DFT results

Q: What does r2SCAN, of the electrons alone, at long wavelengths give for Tl2HfCl6 (Fm-3m, No. 225)?
A: The birefringence is 0.000 and the refractive index is 1.940.

Task: estimate the r2SCAN, of the electrons alone, at long wavelengths result for CsInTe2 (I4/mcm).
Answer: birefringence 0.385 and refractive index 2.464